Computed values

1. BaSi<sub>7</sub>N<sub>10</sub> (space group Pc), substitutional Mn on the Si site, Wyck. 2a, frac. coords. 0.42 0.03 0.34: r2SCAN with HSE06 band edges (remark: further charges may be stable) number of unpaired electrons in the +1 charge state 2, number of unpaired electrons in the 0 charge state 3, number of unpaired electrons in the -1 charge state 4, number of unpaired electrons in the -2 charge state 5
2. IrLaSiN (space group P4/nmm), (101) face, outermost layer La, subsurface Ir: r2SCAN meta-GGA work function 2.5 eV
3. Mo<sub>2</sub>Sr<sub>5</sub>N<sub>7</sub> (space group P-1), (111) face, outermost layer Sr, subsurface Sr and N, from the bulk band edges: r2SCAN meta-GGA (remark: The ionisation energy lies outside the usual range, so it may be wrong) E<sub>vac</sub> − E<sub>CBM</sub> 0.2 eV
4. CdZnO2 (space group Pna21), Li on Zn's site: DD-RSH-CAM (1+/0) thermodynamic transition level above the valence band edge 0.97 eV, (1+/0) thermodynamic transition level below the conduction band edge 1.49 eV, (0/1-) thermodynamic transition level above the valence band edge 1.14 eV, (0/1-) thermodynamic transition level below the conduction band edge 1.31 eV
5. Mg2Ge3O8 (space group C2/m), Al on Mg's site, in the growth that favours it most: r2SCAN with HSE06 band edges (remark: further charges may be stable) formation energy with the Fermi level at midgap -0.01 eV
6. Sr3SmRhO6 (space group R-3c), Sr migration by the interstitial mechanism, charge: 2, path: the easiest: HSE06 on a learned potential's paths migration barrier 0.29 eV
7. Ti2AlC MAX phase (space group P63/mmc), dilute W solute: r2SCAN meta-GGA (remark: it replaces Ti) dissolution energy at saturation 0.15 eV, volume change -3.9 Å³ per solute atom
8. Sb<sub>4</sub>Te<sub>3</sub> (space group R-3m), (10-11) face, outermost layer Te, subsurface Sb: r2SCAN+rVV10 direction-averaged surface stress (tensile positive) 0.7 N/m
9. Al<sub>7</sub>Co<sub>2</sub>Mn<sub>2</sub> (space group C2/m), sulfur dissolved at low concentration: r2SCAN meta-GGA (remark: it replaces Al) dissolution energy at saturation 1.37 eV, volume change -1.4 Å³ per solute atom, impurity magnetic moment 0.1 μ_B
10. NbK<sub>3</sub>Se<sub>4</sub> (space group Pnma), substitutional N on the Se site, on the 4c site with fractional coordinates (0.19, 0.25, 0.76): r2SCAN+rVV10 with HSE06 band edges (remark: further charges may be stable) (0/1-) thermodynamic transition level above the valence band edge 0.94 eV, (0/1-) thermodynamic transition level below the conduction band edge 1.72 eV
11. Au<sub>2</sub>CsF<sub>7</sub> (space group C2/c), substitutional O on the F site, 4e site (0, 0.68, 0.25): r2SCAN with HSE06 band edges (remark: further charges may be stable) E<sub>ZPL</sub> (hole capture, initial charge -1) 2.92 eV, structural relaxation energy after a defect of charge -1 captures a hole 0.63 eV, mean phonon energy E<sub>ph</sub> for capture of a hole by the -1 charge state 48 meV, ΔE<sub>b</sub> (classical, nonradiative hole capture, q = -1) 2.09 eV, photoluminescence peak energy for radiative recombination of a valence-band hole with the defect in charge state -1 2.29 eV, PL FWHM (300 K, hole capture, initial charge -1) 0.48 eV
12. Rh<sub>2</sub>SrO<sub>4</sub> (space group Pmmn), (001) face, outermost layer a half-occupied layer of O, subsurface a half-occupied layer of Rh, Sr, a half-occupied layer of O and 4 O: r2SCAN meta-GGA Δz of surface O (positive away from the slab center) -0.15 angstrom
13. 2H-MoS<sub>2</sub>, substitutional Fe on the Mo site: r2SCAN+rVV10 with HSE06 band edges number of unpaired electrons in the +1 charge state 1, number of unpaired electrons in the 0 charge state 2, number of unpaired electrons in the -1 charge state 3, number of unpaired electrons in the -2 charge state 4
14. Cu<sub>3</sub>PSe<sub>4</sub> (space group Pmn2<sub>1</sub>), interstitial H atom: r2SCAN with HSE06 band edges E<sub>ZPL</sub> (hole capture, initial charge 0) 0.58 eV, structural relaxation energy after a defect of charge 0 captures a hole 0.08 eV, mean phonon energy E<sub>ph</sub> for capture of a hole by the 0 charge state 25 meV, lower bound on the Huang–Rhys factor S for hole capture in charge state 0 3.2, ΔE<sub>b</sub> (classical, nonradiative hole capture, q = 0) 0.77 eV, photoluminescence peak energy for radiative recombination of a valence-band hole with the defect in charge state 0 0.50 eV
15. Sc2FeZnC (space group P4/mmm), (110) surface, ending in half a plane of Sc over FeZnC: r2SCAN meta-GGA work function 2.8 eV
16. ZnTmCsTe<sub>3</sub> (space group Cmcm), Zn-on-Tm antisite defect: r2SCAN+rVV10 with HSE06 band edges (remark: further charges may be stable) number of unpaired electrons outside 4f shells in charge state 0 1, number of unpaired electrons outside 4f shells in charge state -1 0.00